{"compound": "clean Si(001)-2×1 with a single C atom at the nearest non-bonded equivalent surface site", "system": "reaction AsH3(g) → AsH2* + H* (dissociative adsorption) at the two atoms of one dimer (bare Si and bare Si), A = 2.36 nm² per surface cell", "method": "HSE06-D3(BJ)//r²SCAN+rVV10", "remark": "not checked against measurements", "energy of adsorption before reaction, with negative values for bound states [eV]": -1.15, "ΔE_rxn from the separated reactants to the product [eV]": -2.60}
{"compound": "Ruddlesden-Popper Ca4Ti3O10", "system": "stress-free, space group P21/c, the ideal Ruddlesden-Popper cell's axes a ≤ b, single domain at 0 K and fixed strain", "method": "DFT (PBEsol)", "remark": "the same calculation in r2SCAN+rVV10 missed its lab check; the Ruddlesden-Popper cell can't hold tilts that may lower it", "static dielectric constant along a": 223, "static ε_r along b": 223, "c-axis static dielectric constant": 34.7}
{"compound": "TaOF4(OH)²⁻ (aq)", "system": "octahedral, spin multiplicity 1", "method": "B3LYP-D4/C-PCM with no outer waters", "shortest Ta–F bond length [Å]": 1.984, "largest tantalum–fluorine bond distance [Å]": 2.091, "bond distance between tantalum and the oxo oxygen [Å]": 1.798, "Ta–O(hydroxide) bond distance [Å]": 1.996}
{"compound": "(2×1)-reconstructed Si(100) surface with each dimer capped by one OH and one H and all OH on the same side of the row", "system": "band of the bend of OH bonded to Si (mixed with the motion of the slab's own bonds; 4 modes per cell), in-plane cell area of 1.2 nm²", "method": "r²SCAN+rVV10", "proportion of the band due to the named motion [%]": 76}
{"compound": "amorphous InGaZnO4", "system": "Zn atom (bonded to 3 O; to 4 O without the defect; 1.61 Å from the defect) at an O vacancy (charge 0; the missing O was bonded to 1 In and 3 Zn; nearest metals Zn at 1.6 Å, Zn at 1.8 Å, In at 1.9 Å, Zn at 2.5 Å and Ga at 3.3 Å)", "method": "LAK on r²SCAN geometries", "remark": "such values missed their lab check; a learned potential made the glass", "⁶⁷Zn NQCC (C_Q) [MHz]": 27.7}
{"compound": "MoOF2* → MoF2* + O* on Mo(111)", "method": "harmonic transition-state theory on r²SCAN+rVV10//rev-vdW-DF2", "remark": "the same calculation in rev-vdW-DF2 missed its lab check on barriers", "log10(k_f/s⁻¹) at 200 °C": 3.6, "log10(k_f/s⁻¹) at 300 °C": 5.3, "log10(k_f/s⁻¹) at 400 °C": 6.5, "log10 of the reverse rate coefficient in s⁻¹ per surface site at 300 °C, for unit coverages of the reacting species": 6.5}
{"compound": "uncovered Si0.75Ge0.25(001) growth surface with 2×1 surface symmetry", "system": "reaction SiH3CH3(g) → SiH2CH3* + H* (dissociative adsorption) at the two atoms of one dimer (bare Si and bare Si), A = 2.41 nm² per surface cell", "method": "transition-state theory on RPBE//r²SCAN+rVV10", "remark": "r2SCAN+rVV10 missed its lab check on barriers; one random arrangement of the alloy", "log10(rate/s⁻¹) per free site from the gas at 1 Torr, 400 °C": -1.0, "log10(rate/s⁻¹) per free site from the gas at 1 Torr, 600 °C": -0.3, "log10(rate/s⁻¹) per free site from the gas at 1 Torr, 800 °C": 0.2, "log10(rate/s⁻¹) per free site from the gas at 1 Torr, 1000 °C": 0.6}
{"compound": "solid Cd(Me)2", "system": "crystal of discrete molecules packed in P21/c, 4 f.u. in the primitive cell", "method": "r²SCAN-D4//rev-vdW-DF2", "remark": "the same calculation in rev-vdW-DF2 missed its lab check on differences between like compounds", "ΔE_sub (static, no vibrations) [kJ/mol]": 59.5, "ΔH_sub(298 K) [kJ/mol]": 54.6, "DFT-D4 dispersion term in the electronic sublimation energy [kJ/mol]": 23.0}
{"compound": "NbI4", "space_group": "Cmc21", "method": "rev-vdW-DF2", "maximum phonon frequency without non-analytical term correction (NAC) [1/cm]": 231, "ZPE [eV atom⁻¹]": 0.019, "lattice vibrational entropy at T = 298 K per mol of formula units [J/(mol K)]": 237.9}
{"compound": "a-InGaZnO (In:Ga:Zn = 2:1:1)", "system": "Zn atom (bonded to 4 O; 3.60 Å from the defect) at an O vacancy holding one H (charge +1; as H on metal; the missing O was bonded to 3 In and 1 Zn; nearest metals Zn at 1.9 Å, In at 2.2 Å, In at 2.4 Å, In at 2.6 Å and In at 3.5 Å)", "method": "DFT (r2SCAN)", "remark": "not checked against measurements; a learned potential made the glass; without the cell's charged background, about 0.2 eV higher per unit of positive charge; with the core hole its sign may differ", "Zn 1s binding energy shift without final-state effects, relative to the Zn average in the defect-free film [eV]": 0.08, "initial-state chemical shift of the Zn 1s XPS binding energy from the same atom's defect-free value [eV]": -0.09}
{"compound": "aqueous ligand substitution [BiF3(H2O)2] + F⁻ → [BiF4(H2O)]⁻ + H2O", "method": "PBE0-D3(BJ)/SMD//B3LYP-D4 with no outer waters", "remark": "the same calculation in ωB97M-V/SMD missed its lab check; the method's mean absolute error on like measurements is 8.8 log units", "log10 of the stability constant at 25 °C": 12.2}
{"compound": "splitting of CH2C(O)O* into co-products CH2* and CO2* on the (111) face of nickel", "method": "optB88-vdW//rev-vdW-DF2", "remark": "not checked against measurements", "ΔE_rxn (species adsorbed separately) [eV]": 0.14}
{"compound": "an O vacancy with added N near the interface of amorphous HfO2 on amorphous In2O3", "system": "0.0 Å into the amorphous HfO2 from interface 1", "method": "HISS", "remark": "one site in one model; a metastable level in HSE06; includes a wider rearrangement of the stack; the same calculation in HSE06 missed its lab check", "trap energy E_T − E_V for the +3/+2 transition, with respect to the a-In2O3 valence band [eV]": 2.29, "trap energy E_T − E_V for the +2/+1 transition, with respect to the a-In2O3 valence band [eV]": 2.37}
{"compound": "bulk MgF2", "space_group": "P42/mnm", "system": "etch reaction MgF2(s) + 2 Hacac(g) → Mg(acac)2(g) + 2 HF(g)", "method": "rev-vdW-DF2//r²SCAN+rVV10", "remark": "only r2SCAN+rVV10 has a lab check's verdict", "net reaction energy per atom removed [eV]": 2.48}
{"compound": "Si on the Sc site at the Σ5 (210)[001] symmetric tilt grain boundary of L1_2 Al3Sc", "system": "areal solute density 2.68 atoms/nm²", "method": "DFT (r2SCAN)", "shortest Si–Al interatomic distance [Å]": 2.56, "shortest Si–Sc interatomic distance [Å]": 2.77, "normal expansion relative to the clean grain boundary [Å]": 0.06}
{"compound": "amorphous In-Zn-O with In:Zn = 1:2", "system": "nearest metal to an H on metal at interstitial H (charge -1)", "method": "DFT (r2SCAN)", "remark": "such values missed their lab check; a learned potential made the glass; some sites may ionize in a larger cell; some sites aren't minima in HSE06; some sites include a lasting rearrangement of the glass; most sites probably have a lower form", "magnitude of the ⁶⁷Zn quadrupole coupling constant C_Q, averaged over 7 sites where the metal is Zn [MHz]": 20.4, "lowest absolute value of C_Q(⁶⁷Zn) across 7 Zn-occupied sites [MHz]": 16.0, "largest absolute ⁶⁷Zn quadrupole coupling constant C_Q among 7 sites occupied by Zn [MHz]": 28.4, "standard deviation (1σ) of the magnitude of the ⁶⁷Zn quadrupolar coupling constant C_Q over 7 Zn sites [MHz]": 4.3}
{"compound": "tetragonal ZrO2:Sc,Ta (P42/nmc, 3.12% Sc and 3.12% Ta relative to all cations)", "system": "σ = 0, single SQS configuration, Zr30ScTaO64", "method": "r²SCAN+rVV10", "average Z*_Born(Sc) [e]": 4.09, "average Z*_Born(Zr) [e]": 5.45, "average Z*_Born(Ta) [e]": 6.22, "average Z*_Born(O) [e]": -2.72}
{"compound": "Cu (111), bare", "system": "reaction IiPr → C9H15N2* + H* (by C-H scission; IiPr = 1,3-diisopropylimidazol-2-ylidene), A = 1.48 nm² per cell", "method": "RPBE//r²SCAN+rVV10", "remark": "not checked against measurements", "reaction energy to the adsorbed products relative to the separated reactants (annealed surface) [eV]": 0.80}
{"compound": "CH3CH2CH_ads → CH3CH2C_ads + H_ads on silicon-terminated TiSi2(111) with the C54 structure", "method": "rev-vdW-DF2", "remark": "not checked against measurements", "ΔE_rxn (species adsorbed separately) [eV]": 0.08}
{"compound": "gaseous SiMe2Cl2⁻", "system": "doublet, anion of: dichlorodimethylsilane", "method": "ωB97X-D3(BJ)", "remark": "the ion is at best metastable", "Si Hirshfeld charge [e]": 0.15, "net Hirshfeld charge of each methyl (CH3) ligand [e]": -0.19, "q_Hirshfeld per Cl atom [e]": -0.38, "Hirshfeld spin on Si": 0.60, "Hirshfeld spin population on each methyl ligand": 0.05, "spin population (Hirshfeld) of each chlorine atom": 0.15}
{"compound": "gas-phase negative ion formation via e⁻ + SiHI2 → SiI2⁻ + H", "method": "B2GP-PLYP-D3(BJ)//ωB97X-D3(BJ)", "remark": "not checked against measurements", "E_th (thermochemical, 0 K) [eV]": 0.34}
{"compound": "Ta-O bond breaking by H2PO4⁻(aq) in Ta2O5 modeled as a TaO(OH)2-OTaO(OH)2 cluster", "system": "3 added explicit waters, c(etchant) = 1 mol/L, via initial addition of the new group to the metal", "method": "ωB97M-V/C-PCM//B3LYP-D4", "remark": "this method missed its lab check; includes the metal's uptake of water; the metal may hold too few waters; forms with a further bridge, which can be much lower, were left out", "reactant-complex free energy at 25 °C, referenced to the free reactants [kJ/mol]": -81.8, "relative Gibbs energy of TS1 (Ta-O formation, 25 °C, separated reactants taken as zero) [kJ/mol]": -77.8, "free-energy difference at 25 °C (first intermediate, with the bond intact and a non-water entering group attached to the metal, minus separated reactants) [kJ/mol]": -138.1, "Gibbs energy ΔG of transition state 2 (transfer of hydrogen) relative to the infinitely separated reactants at 25 °C [kJ/mol]": -89.0, "Gibbs free energy of the second intermediate (bond intact, new non-water ligand on the metal) relative to the separated reactants at 25 °C [kJ/mol]": -93.1, "ΔG_PC relative to isolated reactants (T = 25 °C) [kJ/mol]": -48.0}
{"compound": "an adatom of Te on free-standing monolayer GaTe", "method": "hybrid DFT (HSE06)", "remark": "not checked against measurements", "neutral defect formation energy relative to bulk Te [eV]": 1.29, "neutral defect formation energy (Ga-rich) [eV]": 2.22, "neutral defect formation energy (Te-rich) [eV]": 1.29}
{"compound": "the gas-phase reaction Bi(SH)3 → Bi(SH)2 + SH", "method": "a collision-limit estimate on ωB97M(2)//PBE0-D3(BJ)", "remark": "not checked against measurements", "log10 k_∞ (s⁻¹), upper bound, 200 °C": -7.5, "log10 k_∞ (s⁻¹), upper bound, 300 °C": -3.1, "log10 k_∞ (s⁻¹), upper bound, 400 °C": -0.1}
{"compound": "t-zirconia", "system": "interstitial Al atom (Al_i)", "method": "r²SCAN with HSE06 band edges", "remark": "a lower state may be missing; a further charge may be stable", "q_max (stable charge states) [e]": 3, "lowest thermodynamically stable charge state [e]": 0.00}
{"compound": "saddle point for the gas-phase HfF4 + Si2H6 → HfHF3 + SiH3SiH2F ligand-exchange reaction", "system": "reaction path with 2S+1 = 1", "method": "ωB97X-D3(BJ)", "Si···F separation in the nascent bond [Å]": 1.82, "Mayer bond order (MBO) of the Si–F bond being formed": 0.62}
{"compound": "a-InGaZnO (In:Ga:Zn = 5:1:6)", "system": "O atom (bonded to 1 In and 3 Zn at 1.88 to 2.19 Å), defect-free, melt-quenched sample 4", "method": "LAK on r²SCAN geometries", "remark": "such values missed their lab check; a learned potential made the glass", "¹⁷O C_Q [MHz]": -2.65}
{"compound": "tungsten", "space_group": "Im-3m, no. 229", "system": "ledge along [1-11] on the (110)-oriented surface, stepped (3 2 -1) face without reconstruction, monolayer steps, 6.4 Å terrace width, 10-coordinate W atom counting bonds up to 3.28 Å", "method": "DFT (PBEsol)", "outward displacement from the bulk position normal to the vicinal surface [Å]": -0.09, "mean bond-length relaxation (d − d_bulk)/d_bulk [%]": -1.7, "centroid of the occupied d-projected DOS with respect to E_F [eV]": -2.48}
{"compound": "bare Ru(0001)", "system": "reaction Ta(NMe2)5 → Ta(NMe2)4* + NMe2* (Ta(NMe2)5 = pentakis(dimethylamido)tantalum), 1.01 nm² cell, gas at 10 Pa", "method": "transition-state theory on optB88-vdW//r²SCAN+rVV10", "remark": "r2SCAN+rVV10 missed its lab check on sticking probabilities; crowded by its periodic images", "log10 of the net rate per site in s⁻¹ at 150 °C, ignoring competing reactions": 4.1, "log10 of the net rate per site in s⁻¹ at 250 °C, ignoring competing reactions": 4.1, "log10 of the net rate per site in s⁻¹ at 350 °C, ignoring competing reactions": 2.0, "log10 of the net rate per site in s⁻¹ at 450 °C, ignoring competing reactions": -0.8}
{"compound": "oxidative addition reaction Ir(CH2CHCH2)(CO)2 + Si2H6 → Ir(CH2CHCH2)(SiH3)2(CO)2 in the gas phase", "method": "PBE0-D3(BJ)//ωB97X-D3(BJ)", "remark": "the same calculation in ωB97M-V missed its lab check on activation energies", "enthalpy of activation at 298 K (singlet pathway, from separated reactants) [kJ/mol]": 19.1}
{"compound": "gas-phase dissociative electron attachment e⁻ + Rh(acac)(C2H4) → Rh(C2H4) + acac⁻", "system": "acac: acetylacetonato", "method": "B2GP-PLYP-D3(BJ)//ωB97X-D3(BJ)", "remark": "not checked against measurements", "E_th (thermochemical, 0 K) [eV]": 0.73}
{"compound": "AlN in the flat-layer P6_3/mmc-type hexagonal structure (planarity imposed), with Mg on 16.7% and Ta on 8.33% of cation sites", "system": "epitaxially strained to the (0001) plane of the wurtzite phase at +1% biaxial strain, single Al36Mg8Ta4N48 SQS", "method": "DFT (LDA)", "remark": "the same calculation in HSE06 missed its lab check", "calculated VBM–CBM gap (counting any defect levels) [eV]": 0.47}